DFT results

1. ZrCoP (Pnma), r2SCAN structure, axes b < a < c: HSE06 (remark: its Fermi surface is small, so slight doping could change this greatly) mean Fermi velocity 3.35 ×10⁵ m/s
2. beta-calcium, r2SCAN-optimized geometry: PBEsol (remark: the lattice has imaginary phonons at 295 K in one or more functionals) mean Fermi velocity 3.89 ×10⁵ m/s
3. Y₄Co₃Ga₁₆ (P4/mmm), r2SCAN-optimized geometry: r2SCAN mean Fermi velocity 5.99 ×10⁵ m/s
4. ZrAs2 (Pnma), r2SCAN structure, axes b < a < c: PBEsol mean Fermi velocity 4.92 ×10⁵ m/s
5. Chevrel phase LuMo₆S₈, r2SCAN-optimized geometry: LAK mean Fermi velocity 1.99 ×10⁵ m/s
6. BaAuSn₃ (I4mm), r2SCAN-optimized geometry: HSE06 mean Fermi velocity 11.5 ×10⁵ m/s
7. BaRu3Sn6 (Cmcm), r2SCAN structure, axes c < a < b: HSE06 mean Fermi velocity 5.14 ×10⁵ m/s
8. Nb₅N₆ (P6₃/mcm), r2SCAN-optimized geometry: r2SCAN mean Fermi velocity 2.93 ×10⁵ m/s
9. Li₂PdSb (F4̄3m), r2SCAN-optimized geometry: PBEsol mean Fermi velocity 8.36 ×10⁵ m/s
10. niobium indium carbide MAX phase, r2SCAN-optimized geometry: LAK mean Fermi velocity 5.52 ×10⁵ m/s
11. C14 Laves phase CsNa₂ (P6₃/mmc), r2SCAN-optimized geometry: r²SCAN + spin-orbit coupling mean Fermi velocity 5.54 ×10⁵ m/s
12. LuB₄ (lutetium tetraboride) (P4/mbm), r2SCAN-optimized geometry: HSE06 mean Fermi velocity 8.21 ×10⁵ m/s